wurtzite GaN in P63mc, Mn on Ga's site next to interstitial Be, charge +2, spin 2, about Cs symmetry, nucleus: Ga with 4 N at 1.93 to 1.97 Å, 3.2 Å from the atom with the most spin, mean of 2 alike; hybrid DFT (HSE06) (remark: the isotropic part lacks core polarization); A_iso(⁶⁹Ga) 17.2 MHz; b(⁶⁹Ga) (axial hf term, A∥ = a + 2b) 1.21 MHz